{"compound": "Al8SbAs7", "space_group": "F-43m", "system": "interstitial Ag, an ordered alloy, with the pure elements as reservoirs", "method": "r2SCAN with HSE06 band edges", "remark": "a lower state may be missing; not checked against measurements", "formation energy ΔE_f with the Fermi level at the center of the bandgap [eV]": 1.69, "favoured charge state with the Fermi energy at the middle of the band gap [e]": 1}
{"compound": "Mg3CdTe4", "space_group": "P-43m, cubic", "system": "substitutional Ir on the Mg site (IrMg), chemically ordered alloy, elemental reservoirs (Δμ_i = 0 for all species)", "method": "HSE06", "remark": "a hybrid suits this metal reservoir poorly; not checked against measurements", "formation energy ΔE_f with the Fermi level at the center of the bandgap [eV]": 3.82, "favoured charge state with the Fermi energy at the middle of the band gap [e]": 0.00, "defect formation energy of the +2 charge state for E_F at the valence band edge [eV]": 2.90, "defect formation energy of the +1 charge state for E_F at the valence band edge [eV]": 3.10, "defect formation energy of the 0 charge state for E_F at the valence band edge [eV]": 3.82, "defect formation energy of the -1 charge state for E_F at the valence band edge [eV]": 5.84}